We ran DFT (LDA) on Cs2CuBrCl6(100) in I4/mmm, No. 139 (7.5 Å thick layer) and found that its conduction band minimum below the vacuum level is 6.09 eV.
We ran DFT (r2SCAN) on CsYHgSe3(110) in Cmcm, No. 63 (8.1 Å thick layer) and found that its conduction band minimum below the vacuum level is 2.83 eV.
When a two-dimensional (2D) nanosheet of Sn2HfSiO6 in R3, No. 146 (3 layers thick) is calculated with rMS-RPBEl (remark: doubtful), the conduction band minimum below the vacuum level is 2.11 eV.
We ran SCAN+rVV10 on gallium phosphide(001) in P4_2/mnm, No. 136 (7.7 Å thick layer) and found that its conduction band minimum below the vacuum level is 4.06 eV. In experiments on GaP (zincblende, F-43m), the electron affinity is 3.8 eV (298 K).
When β-NaFeO2-type lithium thioindate(100) (13.8 Å thick layer) is calculated with r2SCAN+D3(BJ)-ATM, the conduction band minimum below the vacuum level is 4.00 eV.
When the (11-20) surface of Ga3Al2P4Sb in R3m (5.9 Å film) is calculated with SCAN+rVV10, the conduction band minimum below the vacuum level is 4.96 eV.
We ran SOGGA on NaSrAs(110) in F-43m, No. 216 (10.1 Å thick layer) and found that its conduction band minimum below the vacuum level is 2.64 eV.
When VCu3O6(100) in Cmc2_1, No. 36 (7.9 Å thick layer) is calculated with HSEsol, the conduction band minimum below the vacuum level is 6.03 eV.
We ran HSE12s on calcium nitride(100) in C2/m, No. 12 (4.9 Å thick layer) and found that its conduction band minimum below the vacuum level is 2.13 eV.
When a neutral O vacancy in a sheet of SrO4Cl2 (28-atom cell) is calculated with hybrid DFT (HSE06) (remark: doubtful), the conduction band minimum below the vacuum level is 1.47 eV.
We ran EV93 on ordered AlP0.25As0.25Sb0.5(11-20) in P3m1, No. 156 (10.3 Å thick layer) and found that its conduction band minimum below the vacuum level is 3.41 eV.
We ran AM05 on the (010) surface of Cs4RhO4 in C2/m (9.9 Å film) and found that its conduction band minimum below the vacuum level is 2.58 eV.
We ran DFT-PBEsol on a (001) slab of CsNaZnS2 (film thickness ~8 Å, plane indexed on the ordered lattice, Se replacing the outermost S atoms) and found that its conduction band minimum below the vacuum level is 2.54 eV.
When ordered Mg0.4Zn0.6S(100) in I-4m2, No. 119 (5.8 Å thick layer) is calculated with GAM, the conduction band minimum below the vacuum level is 3.42 eV.
We ran hybrid DFT (HSE06) on the (001) surface of ZrS2 in Fd-3m (12.9 Å film) and found that its conduction band minimum below the vacuum level is 5.10 eV.
We ran r2SCAN+D4 on the (010) surface of AgCd2GaSe4 in Cm (10.4 Å film) and found that its conduction band minimum below the vacuum level is 4.32 eV.
We ran hybrid DFT (HSE06) on Ba2AuN(11-20) in R-3m, No. 166 (10.0 Å thick layer) and found that its conduction band minimum below the vacuum level is 2.00 eV.
When HgZn2SSe2(100) in I-4m2, No. 119 (6.0 Å thick layer) is calculated with N12-SX, the conduction band minimum below the vacuum level is 3.68 eV.
We ran HSE06+D3 on a two-dimensional (2D) nanosheet of ordered Hf0.6Zr0.4S0.2Se1.8 in Cm, No. 8 (layer count 1) and found that its conduction band minimum below the vacuum level is 4.89 eV.
When Ga2AlB2As5(11-20) in R3m, No. 160 (7.5 Å thick layer) is calculated with DFT-PBEsol, the conduction band minimum below the vacuum level is 4.34 eV.
We ran optB86b-vdW on zinc oxide(100) in Pbca, No. 61 (8.2 Å thick layer) and found that its conduction band minimum below the vacuum level is 4.43 eV. As measured, ZnO (P63mc) has an electron affinity of 4.35 eV (approximate).
When the (100) surface of SrPb2F6 in Immm (8.3 Å film) is calculated with hybrid DFT (HSE06), the conduction band minimum below the vacuum level is 1.24 eV.
When ordered Mg0.5Zn0.5O(100) in P-4m2, No. 115 (14.6 Å thick layer) is calculated with PBEsol+D3(BJ), the conduction band minimum below the vacuum level is 3.79 eV.
When ordered CuIn0.5Al0.5Te2(100) in I-42m, No. 121 (6.1 Å thick layer) is calculated with DFT (r2SCAN), the conduction band minimum below the vacuum level is 3.86 eV.
We ran HISS+SOC on zinc-blende beryllium polonide(110) in F-43m, No. 216 (12.3 Å thick layer) and found that its conduction band minimum below the vacuum level is 3.11 eV.
When dittmarite-type KH2NiPO5(100) (8.3 Å thick layer) is calculated with DFT (r2SCAN), the conduction band minimum below the vacuum level is 3.46 eV.
We ran WC on ScSeS(100) in P2_1, No. 4 (14.7 Å thick layer) (remark: doubtful: the cells may differ in a second way, such as a distortion that only some of them made, so their differences needn't come from the stated change) and found that its conduction band minimum below the vacuum level is 3.82 eV.
We ran MS0 on MgSe2(001) in C2/m, No. 12 (9.7 Å thick layer) and found that its conduction band minimum below the vacuum level is 3.94 eV.
We ran hybrid DFT (HSE06) on the (11-20) surface of Ga3AlAs3Sb in R3m (6.1 Å film) and found that its conduction band minimum below the vacuum level is 4.64 eV.
We ran r2SCAN+D3(BJ)-ATM on In4N3As(11-20) in P3m1, No. 156 (3.7 Å thick layer) and found that its conduction band minimum below the vacuum level is 3.86 eV.
When scandium(III) telluride(0001) in R-3c, No. 167 (13.2 Å thick layer) is calculated with optPBE-vdW, the conduction band minimum below the vacuum level is 5.10 eV.
When the (100) surface of AgBiF4 in I41md (11.5 Å film) is calculated with BLYP, the conduction band minimum below the vacuum level is 3.54 eV.